formula  space group  system  theory  remark  result
orthorhombic Ir6Hf3MnMg2  Immm  -  PBEsol  without LO-TO splitting  ω_max(Γ) 322 cm⁻¹
AsNO  Cc  -  rVV10  -  V/N 15 Å³/atom
cubic RhNbGe  F-43m  -  MS0  -  V/N 17 Å³/atom
Zr2Si3C5  I-4m2  -  MACE-MPA-0 (machine-learned potential)  -  GH 39.23 GPa; VRH Young's modulus 109.5 GPa; elastic constant C11 331.0 GPa; elastic constant C12 40.75 GPa; elastic constant C13 146.4 GPa; elastic constant C33 257.0 GPa
HfNi2Si2  I4/mmm  -  r2SCAN  -  E_f -0.8 eV per atom
monoclinic SnCd4GeO8  C2/m  biaxially strained by +0.5% in the (010) plane  PBEsol  -  E_strain 0.401 meV/atom; mean in-plane stress (negative in compression) 0.969 GPa
trigonal SnHf2S4Se2  P3m1  -  HSE06+D3(BJ)  -  E_f -1.4 eV per atom
In3Al2As5  R3m  at 3 GPa  SevenNet-l3i5+D3(BJ) (machine-learned potential)  -  lowest ω_opt(Γ) (< 0 if imaginary) 28.61 cm⁻¹
BaPdP2  Cmcm  -  PBEsol  -  V/N 20 Å³/atom
rhombohedral MnCaC2O6  R-3  -  WC  -  max. atomic spin moment ms 4.401 μB
monoclinic NbAlO4  P2/c  biaxially strained by -1% in the (100) plane  r2SCAN  without LO-TO splitting  ω_max(Γ) 851 cm⁻¹
tetragonal CaLi4N2  I41/amd  -  PET-OMAD-S (machine-learned potential)  -  bulk modulus B 60 GPa
tetragonal MoNb7  I4/mmm  -  HSE06  doubtful: it includes the strain energy of another functional's geometry  E_f 0.0 eV per atom
monoclinic ZnBeTe2  Cm  -  r2SCAN  -  hole effective mass (harmonic mean over directions) 0.296 m_0
tetragonal Cr3V2  I4/mmm  biaxially strained by -0.5% in the (110) plane  MACE-MPA-0 (machine-learned potential)  -  lowest ω_opt(Γ) (< 0 if imaginary) 134.3 cm⁻¹
rhombohedral Cd3Mg2S4Se  R3m  +1.5% (10-10) biaxial strain, out-of-plane dimension fixed  DSH  -  computed band gap 2.6 eV